{"formula": "VNbC2", "sg": "Pmm2", "xc": "MS-PBEl", "calculated E_g [eV]": 0.00}
{"formula": "BaVO2H", "sg": "P4/mmm", "xc": "SOGGA", "calculated E_g [eV]": 0.00}